Crystal & System & Functional & Remark & Result \\
\hline
pair of neutral Ne and Ba atoms in vacuum & lowest electronic state found, unrestricted calculation & scalar-relativistic LDA & unlike r2SCAN's & number of unpaired electrons (nα − nβ) at r = 0.45 Å 2 \\
non-crystalline HfO2 with 6.7 surface OH groups per square nanometer & dichlorobis(cyclopentadienyl)hafnium adsorbed on a full inhibitor layer of bis(dimethylamino)dimethylsilane (bound by SiMe2(NMe2)2 + H* → SiC4H12N* + C2H7N; 1.7 per nm²), cell footprint 1.19 nm², gas pressure set to 10 Pa & transition-state theory on optB88-vdW//r²SCAN+rVV10 & not checked against measurements; one patch of a glass that a learned potential made; with estimated vibrations & log10 of the equilibrium fractional coverage of the molecular (non-dissociated) precursor state at 250 °C, ignoring its reactions -6.1 \\
the 180° domain wall on (010) in polar orthorhombic (Pca21) ZrO2 & with the tetragonal pattern reversed and the polar layers in register, which is locally Pbca, strained across the polar axis by +3% along a and 0% along b & r2SCAN & not checked against measurements & domain-wall energy 41.8 mJ/m²; coherent wall-motion barrier per step with O passing through the cation plane 200.0 mJ/m²; polarization jump across the wall, with O passing through the cation plane 146.0 μC/cm² \\
TiO2/SiO2 superlattice (rutile phase, (001) stacking) & layers alternately 2 and 2 cation planes thick, stress-free, space group P-421m, a ≤ b in the ideal rutile setting, mechanically clamped single-domain response at 0 K & r²SCAN+rVV10 with PBEsol's Born charges and ε∞ & this method missed its lab check; functionals disagree on whether it's polar; undoped rutile TiO2 comes out much too soft & isotropic average of the static dielectric tensor 165; out-of-plane static dielectric constant 26.1; static relative permittivity along the a axis 234; static relative permittivity along the b axis 234; static dielectric tensor component εcc 26.1 \\
Mo(110), with half a layer of O in threefold hollows (2×1) & surface Mo atom (bonded to H, O and 10 Mo; 1.2 Å below the adsorbate-free surface's top heavy atom) beside reacted HexSH (split into C6H13S (on Mo) and H (on Mo)), coverage 0.89 per nm² & r²SCAN on r²SCAN+rVV10 geometries & other products may be lower & net Bader charge of the molybdenum atom in the ground state 0.47 e; atoms-in-molecules (AIM) charge on Mo with the core vacancy present and its charge counted 0.01 e \\
the gas-phase ion-pair formation e⁻ + WF(NH2) → W(NH2)⁺ + F⁻ + e⁻ & - & ωB97M-V//ωB97X-D3(BJ) & not checked against measurements; a ground state's spin is unsure & minimum energy thermochemically required for the reaction at 0 K 9.77 eV \\
the reaction AlHCl2* → AlHCl* + Cl* on Al/Sc-terminated Al3Sc(111) & - & r²SCAN+rVV10//rev-vdW-DF2 & the same calculation in rev-vdW-DF2 missed its lab check & transition-state energy relative to the adsorbed reactant 0.04 eV; apparent activation barrier, referenced to the gas-phase reactant -1.75 eV \\
bare TiSi2 (001) substrate (C54 phase) & F atom (bonded to Mo, and to 2 Ti of the surface) of intact adsorbed MoF6, adsorption density 0.64 nm⁻² & r²SCAN+rVV10 & the thin slab distorts; the surface is metastable, as it has a lower form; partly dissociated, with a bond stretched by over 18%; at best metastable, as a reacted form is lower; a bond of the surface opens & internuclear distance of the fluorine-molybdenum bond 2.13 angstrom; shortest F–Ti bond length to the surface 2.03 angstrom; d_max(F–Ti) to the surface 2.09 angstrom; height relative to the topmost heavy atom of the surface before adsorption -0.2 angstrom \\